Within DFT (PBEsol), ordered Mg₀.₅Zn₀.₅O (#5) is found to have an energy relative to the C2/m order of 0.794 meV/atom.